Calculated properties

formula  space group  theory  remark  ΔE_mix vs. Pmmm MgCd3O4 and Pmmm MgZn3O4 [meV atom⁻¹]
Cd2 Mg1 O4 Zn1  Pmmm  MS-B86bl  doubtful: the cell and its end members may not have kept one structure  88.39